compound	symmetry	system	functional	remark	result
2H-AlN	-	interstitial C, net spin 1 μB at charge -1 and 0 μB at charge -2, in a metastable form at charge -2	DD-r2SCAN	such values missed their lab check	Eem^vert (e⁻ capture, initial q = -1) 0.27 eV; vertical absorption energy for exciting an electron from the defect at charge -2 to the conduction band 2.47 eV; Eem^vert (h⁺ capture, initial q = -2) 4.18 eV; vertical optical ionization energy, hole to the valence band, initial charge state -1 6.38 eV
otherwise clean Si(001)-2x1 strained in plane by −1.5%	-	reaction H* + H* → H2(g) (recombinative desorption) at neighbouring atoms of two dimers in one row (Si-H and Si-H), 2.29 nm² cell	rev-vdW-DF2//r2SCAN+rVV10	not checked against measurements; a state with two lone dangling bonds may have a lower, spin-polarized form	E_rxn to fully separated products 1.43 eV; ΔE_rxn (adsorbed products, before desorption) 1.36 eV; energy cost of desorbing the gaseous product from the surface 0.07 eV
BiIn	P4/nmm, No. 129	r2SCAN structure	HSE06 + Boltzmann transport with a constant mean free path	not checked against measurements; without dispersion, so weakly bound layers or chains may lie too far apart	three-axis average of the transverse orbital MR at a field-mean free path product of 100 T nm 4.3 %; three-axis average of the transverse orbital MR at a field-mean free path product of 1000 T nm 120 %; longitudinal orbital MR (three-axis average, field × mean free path = 100 T nm) 2.1 %; longitudinal orbital MR (three-axis average, field × mean free path = 1000 T nm) 27 %
CH2C(CH2)O/Pt(111)	-	-	rev-vdW-DF2	-	net Bader charge of the adsorbate -0.21 e; work function shift on adsorption at 1 adsorbate per 1.29 nm² -0.48 eV; highest adsorbate normal-mode frequency (harmonic approximation) 3077 cm⁻¹
bond scission of adsorbed CHCHO that gives C2H2* and O* on iridium (211)	-	-	RPBE//rev-vdW-DF2	not checked against measurements	energy change of the surface reaction, each species adsorbed on its own -0.42 eV
InGaZnO4 (amorphous, quench rate = 3 K/ps)	-	Ga atom (bonded to 4 O at 1.84 to 1.93 Å) (the higher in coupling of 2 such), defect-free, quenched sample 4	r2SCAN	such values missed their lab check; a learned potential made the glass	⁷¹Ga NMR quadrupolar coupling parameter C_Q 13.4 MHz; electric-field-gradient (EFG) asymmetry η 0.59
amorphous oxide of Ga and Zn in the atomic ratio 1:5	-	Ga atom (bonded to 4 O; 3.00 Å from the defect) at interstitial H (charge +1; as a hydroxyl; nearest metals Zn at 2.4 Å, Zn at 2.6 Å, Zn at 2.6 Å, Zn at 3.0 Å and Ga at 3.0 Å)	LAK on r2SCAN geometries	such values missed their lab check; a learned potential made the glass	⁷¹Ga NMR quadrupolar coupling parameter C_Q -22.5 MHz
adsorbate-free Rh(111)	-	Cl atom (bonded to 3 Rh of the surface) of reacted SiCl4 (split into Cl3Si (on Rh) and Cl (on Rh)), coverage 1.01 per nm²	r2SCAN+rVV10	other products may be lower	length of the shortest bond from chlorine to surface rhodium 2.40 Å; maximum bond length r_max(Cl–Rh_surf) 2.43 Å; height above the topmost non-hydrogen atom of the adsorbate-free surface 1.9 Å
Ru(0001) with 1 ML of H in fcc sites	-	C atom (bonded to H and 2 N; C-N 1.33 to 1.35 Å) of intact adsorbed 1,2,4-triazole, coverage 0.99 per nm²	RPBE ΔSCF on r2SCAN+rVV10 geometries	not checked against measurements	core-level C 1s binding-energy shift (relative to C bonded to H and 2 N in gaseous triazole, 1.32 and 1.36 Å from its heavy neighbours, after adding the adsorbate-free surface's work function) -1.30 eV
peroxide center from intrinsic hole trapping (q = +2) in amorphous indium-gallium-zinc oxide with a metal atom ratio of 1:4:1	-	-	DD-PBE0	a learned potential made the glass; not checked against measurements, and a related check on crystals missed	SD of ε(+2/0) over sites at the valence band top 0.19 eV; standard deviation among valence-band-edge sites of the +2/0 charge-state transition level referenced to the valence band maximum 0.22 eV
TiCl4/SiH2I2 thermal ALD process for TiSi2 on Si-terminated C49 TiSi2(021) (a < c < b setting)	-	doses: 10 Pa for 2 s then 100 Pa for 10 s, with 5 s purges	a mean-field microkinetic model on optB88-vdW//rev-vdW-DF2 (worse than guessing on published processes)	this model missed its lab check; no growth of TiSi2; that may be false, as this functional puts deposition too far uphill; not yet steady	net per-cycle Si growth at 200 °C -0.0055 atoms/nm²; net per-cycle Ti growth at 200 °C 0.00 atoms/nm²
bare Mo(110)	-	reaction HfCl4 → HfCl3* + Cl* at a full inhibitor layer of ethanol (bound by EtOH → C2H5O* + ½ H2; 5.9 per nm²), 1.54 nm² cell, gas at 10 Pa	transition-state theory on rev-vdW-DF2//r2SCAN+rVV10	not checked against measurements; a higher saddle may lie on the way; from a constrained structure, not a true saddle; includes a rearrangement of the surface; the inhibitors move aside, over an unknown barrier; the top may be a constrained point on the way into the layer; with estimated vibrations	log10 of the net rate per site in s⁻¹ at 150 °C, for this reaction in the absence of competing ones -8.8; log10 of the net rate per site in s⁻¹ at 250 °C, for this reaction in the absence of competing ones -7.3; log10 of the net rate per site in s⁻¹ at 350 °C, for this reaction in the absence of competing ones -6.2